| compound | system | functional | remark | result |
|---|---|---|---|---|
| amorphous Ga-Zn-O with Ga:Zn = 1:5 | Zn atom (bonded to 4 O and 1 H; to 4 O without the defect; 1.78 Å from the defect) at interstitial H (charge -1; as H on metal; nearest metals Zn at 1.8 Å, Zn at 1.8 Å, Zn at 2.6 Å, Zn at 2.8 Å and Zn at 2.8 Å) | HSE06 on r²SCAN geometries | such values missed their lab check; a learned potential made the glass; usually not the lowest form at this charge | ⁶⁷Zn NMR quadrupolar coupling parameter C_Q 18.2 MHz |
| amorphous In-Zn oxide (In:Zn = 1:2) | Zn atom (neighbours O at 1.92, 1.99 and 2.00 Å; H at 1.75 Å; nearest metal Zn at 3.02 Å; 1.75 Å from the defect) at an O vacancy holding two H (charge 0; as two H on metals; the missing O was bonded to 1 In and 3 Zn; nearest metals Zn at 1.9 Å, Zn at 2.0 Å, In at 2.1 Å, Zn at 2.7 Å and Zn at 2.9 Å) | DFT-r2SCAN | such values missed their lab check; a learned potential made the glass | ⁶⁷Zn NMR quadrupolar coupling parameter C_Q 18.6 MHz; electric-field-gradient (EFG) asymmetry η 0.57 |
| amorphous Ga-Zn-O with Ga:Zn = 1:2 | Zn atom (neighbours O at 1.92, 1.94 and 2.27 Å; H at 1.58 Å; nearest metal Zn at 2.73 Å; 1.58 Å from the defect) at interstitial H (charge -1; as H on metal; nearest metals Zn at 1.6 Å, Zn at 2.0 Å, Zn at 2.7 Å, Zn at 2.9 Å and Zn at 3.0 Å) | HSE06 on r²SCAN geometries | such values missed their lab check; a learned potential made the glass; usually not the lowest form at this charge; includes a lasting rearrangement of the glass | ⁶⁷Zn NMR quadrupolar coupling parameter C_Q 36.7 MHz; electric-field-gradient (EFG) asymmetry η 0.84 |
| amorphous Ga-Zn-O with Ga:Zn = 1:1 | Zn atom (neighbours O at 1.94, 1.95 and 2.13 Å; H at 1.64 Å; nearest metal Ga at 2.99 Å; 1.64 Å from the defect) at interstitial H (charge -1; as H on metal; nearest metals Zn at 1.6 Å, Zn at 1.6 Å, Ga at 2.7 Å, Ga at 3.0 Å and Ga at 3.4 Å) | HSE06 on r²SCAN geometries | such values missed their lab check; a learned potential made the glass; usually not the lowest form at this charge; includes a lasting rearrangement of the glass | ⁶⁷Zn NMR quadrupolar coupling parameter C_Q 19.1 MHz; electric-field-gradient (EFG) asymmetry η 0.71 |
| amorphous In-Zn-O with In:Zn = 1:3 | Zn atom (bonded to 4 O; 3.21 Å from the defect) at an O vacancy holding one H (charge +1; as H on metal; the missing O was bonded to 1 In and 3 Zn; nearest metals Zn at 1.7 Å, Zn at 2.2 Å, In at 2.2 Å, Zn at 2.5 Å and Zn at 3.2 Å) | HSE06 on r²SCAN geometries | such values missed their lab check; a learned potential made the glass | ⁶⁷Zn NMR quadrupolar coupling parameter C_Q 25.6 MHz |
| a-InGaZnO (In:Ga:Zn = 5:1:3) | Zn atom (bonded to 5 O; 3.93 Å from the defect) at an O vacancy holding one H (charge -1; as H on metal; the missing O was bonded to 3 In and 1 Zn; nearest metals In at 2.0 Å, In at 2.0 Å, Zn at 2.3 Å, In at 2.5 Å and In at 3.7 Å) | DFT-r2SCAN | such values missed their lab check; a learned potential made the glass; it may ionize in a larger cell; metals trap two of the electrons, and in HSE06 such forms are almost never as stable as charge +1 | ⁶⁷Zn NMR quadrupolar coupling parameter C_Q 16.5 MHz; electric-field-gradient (EFG) asymmetry η 0.47 |
| amorphous In-Ga-Zn oxide (In:Ga:Zn = 3:2:1) | Zn atom (bonded to 4 O at 1.93 to 2.06 Å), defect-free, quenched sample 8 | LAK on r²SCAN geometries | such values missed their lab check; a learned potential made the glass | ⁶⁷Zn NMR quadrupolar coupling parameter C_Q -20.2 MHz |
| amorphous In-Zn oxide (In:Zn = 2:1) | Zn atom (bonded to 4 O at 1.89 to 2.12 Å), defect-free, quenched sample 6 | LAK on r²SCAN geometries | such values missed their lab check; a learned potential made the glass | ⁶⁷Zn NMR quadrupolar coupling parameter C_Q -30.0 MHz |